First-principles data

SrCu$_{2}$SiS$_{3}$Se in P1, no. 1, +1.6% biaxial strain in the (001) plane by M08-HX => computed smallest direct gap 5.128 eV
NaBO$_{2}$ in Cc, no. 9 by HSE06 => computed smallest direct gap 6.025 eV